Simulation summary

r²SCAN gives intermetallic AgAu$_{4}$In (C2/m) a bare conduction-electron plasma energy E$_{p}$ of 8.03 eV, a smallest principal value of unscreened ħω_p of 7.66 eV, a −Re(ε)/Im(ε) at a wavelength of 633 nm of 1.8, an opaque-surface solar absorptance α$_{sol}$ of 19 %, a visible light transmittance of a 10 nm film of 38 % and a width of the hyperbolic frequency range of 0.00 eV.
r²SCAN gives intermetallic YNi$_{2}$Ga$_{2}$ (I4/mmm) a per-atom electron population of the occupied Ga(4p) states of 2.4 and an occupied Ga 4p band center relative to the Fermi level of -3.38 eV.